Task: estimate the r2SCAN with spin–orbit coupling + Boltzmann transport result for tetragonal Co2Si2Y in I4/mmm (remark: the same calculation in r2SCAN missed its lab check).
Answer: a-axis electron mean free path at 295 K, ρλ/ρ_ph 11.2 nm, phonon-limited electron mean free path at 295 K along the c axis, calculated as ρλ divided by the phonon-limited resistivity 13.7 nm, a-axis electron mean free path at 295 K (current-weighted average) 12.5 nm and current-weighted average electronic mean free path in the c direction at 295 K 14.3 nm

Task: estimate the r2SCAN+rVV10 result for polar o-HfO2 with 3.12% of the cations replaced by Sr and 1.56% of the O sites left vacant as compensation ((001) film at +3% biaxial strain, one quasi-random Hf31SrO63 cell).
Answer: mean Bader net atomic charge on strontium 1.60 e, mean Bader net atomic charge on hafnium 2.73 e and mean Bader net atomic charge on oxygen -1.37 e

Task: estimate the ωB97M-V/SMD//B3LYP-D4 result for the third intermediate in the aqueous cleavage of the Si-Si bond of Si(SiH3)F2-SiH3 (a cluster model of silicon) by HF2⁻ (3 further explicit waters, etchant at 1 mol/L, associative path; at this point: with the bond broken and a new group on the center).
Answer: charge of the central Si in Knizia's intrinsic atomic orbital scheme 1.68 e and leaving Si atom charge (IAO) -0.27 e

Q: What does RPBE//rev-vdW-DF2 give for the reaction CH3C* → CH2C* + H* on Si-terminated C49-TiSi2(021) (axes a < c < b) (remark: not checked against measurements)?
A: The Δ_rE for separately adsorbed species is 0.46 eV.

Task: estimate the DFT-PBEsol result for wurtzite Al0.67Sc0.33N with 4.17% La on the cation sublattice (stress-free, one quasi-random Al30Sc16La2N48 cell) (remark: the same calculation in r2SCAN+rVV10 missed its lab check).
Answer: ε∞ (E ⊥ c) 5.69 and ε∞ (E ∥ c) 5.92

Q: What does LDA on r2SCAN+rVV10 geometries give for a freestanding (010)-oriented antipolar Pbca HfO2 thin film with a thickness of 5 cation layers (indexed on a 10.0 × 5.2 × 5.0 Å cell, bare) (remark: not checked against measurements)?
A: The surface energy σ (mean of both faces) is 2.04 J m⁻², the ΔE vs. bulk monoclinic (P21/c) is 668.9 meV per cation, the bulk energy difference ΔE, parent phase minus monoclinic (P21/c) phase is 28.9 meV per cation and the size of the vacuum-level shift from one face to the other is 0.00 eV.

Task: estimate the RPBE ΔSCF on r2SCAN+rVV10 geometries result for a C atom (bonded to 3 H and N; one of 3 alike) of intact adsorbed NMe3 on clean (110)-oriented NiAl surface (coverage 1.08 per nm²) (remark: its lab check passed, but had no case like this; the hole is probably overscreened in this small cell).
Answer: binding energy of the C 1s photoemission line (zero at the Fermi level, calibrated using one measured line) 286.00 eV

Task: estimate the optB88-vdW//rev-vdW-DF2 result for the reaction Ta(CH3)3Cl2* → Ta(CH3)3Cl* + Cl* on Al-terminated Al3Ta(110) (remark: the same calculation in rev-vdW-DF2 missed its lab check; an adsorbed state has a lower form, perhaps behind a barrier).
Answer: transition-state energy relative to the adsorbed reactant 0.23 eV

Task: estimate the BEEF-vdW on rescaled rev-vdW-DF2 geometries result for As_Si in IrSi(011) (Si termination, depth 2.7 Å) (axes b < a < c) (remark: the same calculation in rev-vdW-DF2 missed its lab check on pure metals; reference state: a whole plane shifted sideways, so it may depend on the slab's size).
Answer: segregation energy E_seg with respect to the same type of site at a depth of 4.5 Å (negative if this site is favoured) 0.22 eV

Task: estimate the optB88-vdW//rev-vdW-DF2 result for Si(CH3)3(OH) adsorbed on Ru(0001) (remark: the same calculation in rev-vdW-DF2 missed its lab check).
Answer: adsorption energy ΔE_ads (exothermic negative) -0.98 eV and formation energy (gas-phase reference states: CH4, SiH4, H2O, H2) -1.19 eV

Task: estimate the ωB97M-V//ωB97X-D3(BJ) result for gaseous Si(SiH3) (name: (silyl)silicon) (remark: not checked against measurements).
Answer: IE_v 7.61 eV, electron affinity (vertical) 1.51 eV, adiabatic electron affinity (EA_a) 1.65 eV and VDE (anion) 1.74 eV

Q: What does ωB97M-V//ωB97X-D3(BJ) give for the formation of the GeH3⁺/NCO⁻ ion pair in electron collisions with free GeH3(NCO) molecules (remark: not checked against measurements)?
A: The minimum energy thermochemically required for the reaction at 0 K is 8.54 eV.

Task: estimate the ωB97M-V//ωB97X-D3(BJ) result for the gas-phase fragmentation Si(SiH3)⁺ → SiH3⁺ + Si (remark: not checked against measurements).
Answer: fragmentation energy at 0 K 3.02 eV

Task: estimate the hybrid DFT (HSE06) result for interstitial O near the interface of amorphous Al2O3 on amorphous InGaZnO4 (0.5 Å into the amorphous InGaZnO4 from interface 1, bonded to 1 O at charge +2, bonded to 2 Ga + 1 Zn at charge -2) (remark: one site in one model).
Answer: net spin magnetic moment in charge state 0 0.00 μB, distance from the O atom to its nearest bonded neighbour, O, charge state 0 1.421 Å and net atomic charge on the O atom from IAO population analysis, charge state 0 -0.51 e

Task: estimate the LAK on r2SCAN geometries result for an O atom (bonded to 2 In and 1 Ga at 1.85 to 2.15 Å) in amorphous InGaZnO_x (In/Ga/Zn molar ratio 1/1/2) (defect-free, quenched sample 2) (remark: such values missed their lab check; a learned potential made the glass).
Answer: ¹⁷O quadrupole coupling constant (C_Q) 3.93 MHz

Task: estimate the r2SCAN-D4//ωB97X-D3(BJ) result for the gas-phase dissociative electron attachment e⁻ + RhCp(CO)(PF3) → Rh(CO)(PF3)⁻ + Cp (remark: not checked against measurements).
Answer: minimum energy thermochemically required for the reaction at 0 K 1.41 eV

Task: estimate the r2SCAN+rVV10 result for one Cl2 molecule in phosphosilicate glass with one P to eight Si (modelled as Si32P4O74) (at one cell's bottleneck, in a ring of 8 Si, 1 P and 9 O atoms, centred 2.17 Å from the nearest atom of the undisturbed glass, closest contact Cl to O 2.72 Å, at the transition state) (remark: the glass is a bond-switching model).
Answer: highest harmonic frequency of the guest (host atoms fixed) 550 cm^-1, harmonic vibrational frequency of the guest's 2nd highest mode with the glass atoms frozen 220 cm^-1, 3rd highest guest harmonic frequency in the frozen-host approximation 160 cm^-1, 4th highest guest harmonic frequency in the frozen-host approximation 130 cm^-1 and 5th highest guest harmonic frequency in the frozen-host approximation 100 cm^-1

Q: What does DFT (r2SCAN) give for an Cu atom dissolved interstitially in amorphous MgSiO3 (Fermi level at mid-gap) (remark: not checked against measurements; a learned potential made the glass)?
A: The minimum-energy charge state q is 1 e.

Task: estimate the PBEsol + a Boltzmann size-effect model result for orthorhombic B4V3 in Immm (averaged over orientations, single crystal with fully diffuse surfaces) (remark: not checked against measurements; its bulk resistivity comes from a calculation that missed its lab check).
Answer: thin-film resistivity at 295 K and 5 nm thickness 17.6 μΩ-cm, thin-film resistivity at 295 K and 10 nm thickness 13.4 μΩ-cm, thin-film resistivity at 295 K and 20 nm thickness 11.2 μΩ-cm and thin-film resistivity at 295 K and 50 nm thickness 9.85 μΩ-cm

Q: What does DFT (r2SCAN) give for a Ga atom (bonded to 4 O at 1.81 to 1.88 Å) (the lower in coupling of 2 such) in amorphous InGaZnO4 (cooled at 3 K/ps) (defect-free, quenched sample 5) (remark: such values missed their lab check; a learned potential made the glass)?
A: The C_Q (e²qQ/h) of ⁷¹Ga is -17.2 MHz and the η_Q is 0.56.

Q: What does CCSD(T)//ωB97X-D3(BJ) give for dissociative electron attachment to gas-phase AlI producing Al⁻ and I (remark: not checked against measurements)?
A: The minimum energy thermochemically required for the reaction at 0 K is 3.19 eV.

Q: What does ωB97M-V without VV10//ωB97X-D3(BJ) give for gaseous MoF4Cl (name: chlorotetrafluoromolybdenum) (remark: not checked against measurements)?
A: The static electronic polarizability (α_xx + α_yy + α_zz)/3 is 8.50 Å3.

Task: estimate the PBE0-D3(BJ)//ωB97X-D3(BJ) result for the loss of PH3 from W(CO)2(PH3) to give W(CO)2 in the gas phase (remark: not checked against measurements).
Answer: bond strength (BDE, 0 K) 2.08 eV

Q: What does PBEsol ΔSCF on r2SCAN geometries give for the point defect Al_As in zinc-blende AlAs in F-43m (charge -2, atom: As with 4 Al at 2.42 to 2.49 Å, 4.1 Å from the defect) (remark: such values missed their lab check)?
A: The As 3d binding energy shift with respect to the pristine bulk is -0.67 eV.

Task: estimate the rev-vdW-DF2 result for CH-covered Co/Si-terminated CoSi2(110) (1.21 nm² cell) (remark: not checked against measurements; the surface itself rearranges; lies above a mixture of thinner and denser layers in rev-vdW-DF2).
Answer: ΔE_f per adsorbate at 7.4 nm^-2 vs. CH4(g) and H2(g), mean 1.35 eV

Task: estimate the r2SCAN with HSE06 band edges result for the point defect Mn_Ga in α-Ga2O3 in R-3c (remark: less sure for a partly filled d or f shell; the host's gap may be too narrow; this method missed its lab check).
Answer: (+/0) charge transition level above the VBM 3.04 eV, (+/0) charge transition level below the CBM 1.60 eV, (0/-) charge transition level above the VBM 3.75 eV and (0/-) charge transition level below the CBM 0.89 eV

Task: estimate the HSE06 (partly with r2SCAN force constants) + T-matrix and Boltzmann transport result for the point defect Fe_Si in 4H-CSi (4H polytype, hexagonal (h) Si site, charge -1, 5 unpaired electrons, no free-carrier scattering, 1e20 defects/cm³) (remark: the same calculation in r2SCAN missed its lab check on dopants that give free carriers; the defect's scattering is probably a little low; leaves out scattering by the defect's spin or reorientation).
Answer: average inverse relaxation time for phonon-defect scattering at 2 THz 0.16 ns⁻¹, average inverse relaxation time for phonon-defect scattering at 3 THz 1.0 ns⁻¹, average inverse relaxation time for phonon-defect scattering at 4 THz 5.2 ns⁻¹, average inverse relaxation time for phonon-defect scattering at 6 THz 190 ns⁻¹, average inverse relaxation time for phonon-defect scattering at 8 THz 110 ns⁻¹ and average inverse relaxation time for phonon-defect scattering at 12 THz 76 ns⁻¹

Q: What does transition-state theory on HSE06-D3(BJ)//r2SCAN+rVV10 give for H2 adsorbed on a full inhibitor layer of bis(dimethylamino)dimethylsilane (bound by SiMe2(NMe2)2 + H* → SiC4H12N* + C2H7N; 0.7 per nm²) on methylated amorphous SiO2 with 2.8 Si-CH3/nm² and 1.4 OH/nm² (model of SiOCH) (1.45 nm² cell, gas at 10 Pa) (remark: r2SCAN+rVV10 missed its lab check on layers' densities and losses; one patch of a glass that a learned potential made; the slab may have a lower form)?
A: The lg θ_eq for molecular adsorption at 250 °C, with no reactions considered is -7.4.

Q: What does r2SCAN with semicore states give for an In atom (bonded to 5 O at 2.10 to 2.27 Å) in amorphous InGaZnO_x (In/Ga/Zn molar ratio 4/2/3) (defect-free, quenched sample 1) (remark: such values missed their lab check, which had only other elements; a learned potential made the glass)?
A: The nuclear quadrupole interaction constant C_Q(¹¹⁵In) is -171 MHz.

Q: What does ωB97M-V//ωB97X-D3(BJ) give for gaseous YCp2 (name: bis(cyclopentadienyl)yttrium) (remark: spin-contaminated)?
A: The Y 5s weight in the excess-electron MO of the relaxed anion is 47 %, the Y 4d weight in the excess-electron MO of the relaxed anion is 35 %, the C 2p weight in the excess-electron MO of the relaxed anion is 5 %, the excess-electron orbital weight outside the occupied free-atom shells (relaxed anion) is 13 % and the r_rms of the extra electron's orbital in the relaxed anion is 2.6 Å.

Task: estimate the r2SCAN+rVV10//rev-vdW-DF2 result for the reaction Co(CO)3(NO)(g) + Al(CH3)3(g) → CoAl(s) + HCN(g) + 4 CO(g) + 2 H2(g) + CH4(g) (remark: this method missed its lab check, putting depositions too far uphill).
Answer: ΔE_el for the reaction 2.56 eV, Gibbs free energy of reaction at 200 °C and 1 bar partial pressure of each gas -1.50 eV, Gibbs free energy of reaction at 300 °C and 1 bar partial pressure of each gas -2.23 eV and Gibbs free energy of reaction at 400 °C and 1 bar partial pressure of each gas -2.95 eV

Task: estimate the B2GP-PLYP-D3(BJ)//ωB97X-D3(BJ) result for the gas-phase dissociative ionization e⁻ + FeCpH(CO)2 → FeCp(CO)2⁺ + H + 2 e⁻ (remark: not checked against measurements).
Answer: minimum energy thermochemically required for the reaction at 0 K 10.56 eV